DFT results

Calculations on monoclinic ordered Zr₀.₅Ti₀.₅Te₂ (space group P2/m) (+1.2% (100) biaxial strain) with rVV10 yield an electronic DOS in a window of about ±0.2 eV centered on the Fermi energy of 0.393 states/eV per atom, an energy relative to the unstrained structure of 2.084 meV/atom and a mean in-plane normal stress in the tension-positive convention of 0.981 GPa.

With rVV10, we obtain for trigonal TiPtS₂Se₂ (space group P3m1) (ε_[11̄00] = -1%, uniaxial) an electronic DOS in a window of about ±0.2 eV centered on the Fermi energy of 0.216 states/eV per atom, an energy relative to the unstrained structure of 0.716 meV/atom and an applied uniaxial stress (σ > 0 for tension) of -1.070 GPa.

With AM05, we obtain for cubic Ni₃Si (space group Pm3̄m) (ε_[110] = -1%, uniaxial) an electronic DOS in a window of about ±0.2 eV centered on the Fermi energy of 0.553 states/eV per atom and a mean Fermi velocity ⟨v_F⟩ of 1.507 10⁵ m/s.

With optB86b-vdW, we obtain for orthorhombic TaPt (space group Cmcm) (-3% (010) biaxial strain) an electronic DOS in a window of about ±0.2 eV centered on the Fermi energy of 0.930 states/eV per atom and a mean Fermi velocity ⟨v_F⟩ of 4.073 10⁵ m/s.

Calculations on hexagonal Ti₄InGeC₂ (space group P6̄m2) with SCAN yield an electronic DOS in a window of about ±0.2 eV centered on the Fermi energy of 0.386 states/eV per atom.

Calculations on orthorhombic VRu₂ (space group Immm) (+0.8% (100) biaxial strain) with rev-vdW-DF2 yield an electronic DOS in a window of about ±0.2 eV centered on the Fermi energy of 1.385 states/eV per atom and a mean Fermi velocity ⟨v_F⟩ of 3.274 10⁵ m/s.

With DFT-HSE06, we obtain for hexagonal Cr₂AlB (space group P6₃/mmc) an electronic DOS in a window of about ±0.2 eV centered on the Fermi energy of 0.185 states/eV per atom.

With DFT-HSE06, we obtain for tetragonal TiAu₄Al₃ (space group P4/mmm) an electronic DOS in a window of about ±0.2 eV centered on the Fermi energy of 0.238 states/eV per atom, a VRH shear modulus G of 33.30 GPa, a Young's modulus (Voigt–Reuss–Hill average) of 92.73 GPa, a second-order elastic constant C11 of 220.8 GPa, a second-order elastic constant C12 of 92.06 GPa and a second-order elastic constant C13 of 118.6 GPa.

Calculations on orthorhombic V₂N (space group Pnnm) with HSEsol yield an electronic DOS in a window of about ±0.2 eV centered on the Fermi energy of 0.429 states/eV per atom.

Calculations on cubic Rh₃Ir (space group Pm3̄m) with optB88-vdW yield an electronic DOS in a window of about ±0.2 eV centered on the Fermi energy of 1.345 states/eV per atom and a mean Fermi velocity ⟨v_F⟩ of 4.882 10⁵ m/s.

With SCAN, we obtain for Y2Fe4Si3Ge (space group Amm2) an electronic DOS in a window of about ±0.2 eV centered on the Fermi energy of 0.805 states/eV per atom.

Calculations on rhombohedral PtSe (space group R3m) with DFT-PBEsol (remark: doubtful) yield an electronic DOS in a window of about ±0.2 eV centered on the Fermi energy of 0.460 states/eV per atom.

With DFT (LDA), we obtain for tetragonal CaAg₂Ge₂ (space group I4/mmm) (+2% [110] uniaxial strain, lateral dimensions fixed) an electronic DOS in a window of about ±0.2 eV centered on the Fermi energy of 0.304 states/eV per atom.

With DFT-HSE06, we obtain for monoclinic GaGe (space group Cm) an electronic DOS in a window of about ±0.2 eV centered on the Fermi energy of 0.199 states/eV per atom and a mean Fermi velocity ⟨v_F⟩ of 10.99 10⁵ m/s.

Calculations on SrPdPt2O6 (space group Cmmm) (+4.5% biaxial strain in the (100) plane, other dimensions held) with AM05 yield an electronic DOS in a window of about ±0.2 eV centered on the Fermi energy of 0.351 states/eV per atom.

Calculations on orthorhombic Sc₂AlSi₂ (space group Immm) with HSEsol yield an electronic DOS in a window of about ±0.2 eV centered on the Fermi energy of 0.349 states/eV per atom.

With DFT-PBEsol, we obtain for orthorhombic AlBNP (space group Pmm2) (ε_[001] = +1.2%, uniaxial) an electronic DOS in a window of about ±0.2 eV centered on the Fermi energy of 0.178 states/eV per atom, a mean Fermi velocity ⟨v_F⟩ of 8.161 10⁵ m/s, an orientationally averaged unscreened plasma frequency of 5.614 eV and a ⟨ρλ⟩ (orientational average) of 14.33 10⁻¹⁶ Ω m².

With DFT-PBEsol, we obtain for tetragonal Pt₂CuGa (space group P4/mmm) (same cell size and shape as Pt₂CuAl) an electronic DOS in a window of about ±0.2 eV centered on the Fermi energy of 0.191 states/eV per atom, a mean Fermi velocity ⟨v_F⟩ of 5.832 10⁵ m/s, an orientationally averaged unscreened plasma frequency of 4.026 eV, a ħω_p,ab of 3.616 eV, an ω_p ∥ c of 4.740 eV and a ⟨ρλ⟩ (orientational average) of 21.25 10⁻¹⁶ Ω m².

With HSE03+SOC, we obtain for tetragonal LuNi₂Si₂ (space group I4/mmm) (ε_[100] = -2%, uniaxial) an electronic DOS in a window of about ±0.2 eV centered on the Fermi energy of 0.458 states/eV per atom, an energy relative to the unstrained structure of 3.338 meV/atom and an applied uniaxial stress (σ > 0 for tension) of -3.718 GPa.

With HSEsol, we obtain for tetragonal MgNbNi₂ (space group P4/mmm) (remark: doubtful) an electronic DOS in a window of about ±0.2 eV centered on the Fermi energy of 0.401 states/eV per atom and a mean Fermi velocity ⟨v_F⟩ of 5.222 10⁵ m/s.

Calculations on orthorhombic Au₅Ag (space group Cmmm) (ε_[010] = -0.5%, uniaxial) with DFT-PBEsol yield an electronic DOS in a window of about ±0.2 eV centered on the Fermi energy of 0.282 states/eV per atom, an energy relative to the unstrained structure of 0.119 meV/atom and an applied uniaxial stress (σ > 0 for tension) of -0.262 GPa.

With DFT-r2SCAN, we obtain for cubic Hf₃Rh (space group Fm3̄m) an electronic DOS in a window of about ±0.2 eV centered on the Fermi energy of 1.220 states/eV per atom, a mean Fermi velocity ⟨v_F⟩ of 3.902 10⁵ m/s, an orientationally averaged unscreened plasma frequency of 5.681 eV and a ⟨ρλ⟩ (orientational average) of 7.111 10⁻¹⁶ Ω m².

With DFT-PBEsol, we obtain for monoclinic NiCo₅ (space group P2/m) an electronic DOS in a window of about ±0.2 eV centered on the Fermi energy of 1.081 states/eV per atom, a spin polarisation near the Fermi level of -71.51 %, a VRH shear modulus G of 114.1 GPa, a Young's modulus (Voigt–Reuss–Hill average) of 295.8 GPa, a maximum spin magnetic moment on a single atom of 1.679 Bohr magnetons and a VRH Poisson's ratio of 0.296.

With LDA+SOC, we obtain for tetragonal TiRh₄Zn₂Ga (space group P4/mmm) an electronic DOS in a window of about ±0.2 eV centered on the Fermi energy of 0.221 states/eV per atom.